DFT results

[vdW-DF2] Pt3RhCu2Al6 (I4mm): density of electronic states g(E) within roughly 0.4 eV on either side of the Fermi level = 0.358 states/eV per atom
[DD-r2SCANH+SOC] BaMgAsBr (P4/nmm), -2% biaxial strain in the (110) plane: calculated band gap Eg = 2.25 eV
[DFT (PBEsol)] MgCd4O5 (I-4), -1.5% uniaxial strain along [001]: lowest Γ-point phonon frequency excluding acoustic modes (imaginary reported as negative) = 77.35 1/cm
[N12] NaLiTe (P-62m): electron effective mass = 0.19 m0
[r2SCAN meta-GGA] CaAg2GaS4 (I-42m): density of electronic states g(E) within roughly 0.2 eV on either side of the Fermi level = 0.288 states/eV per atom
[r2SCAN+rVV10] Ni5GeSi (P4/mmm): cell volume per atom = 11.4 Å3/atom
[HSE06 hybrid DFT] strontium hexafluoroplumbate(IV) (R-3): calculated band gap Eg = 5.04 eV
[AM05] Mg3ZnS4 (P4/mmm): calculated Eg (direct) = 1.694 eV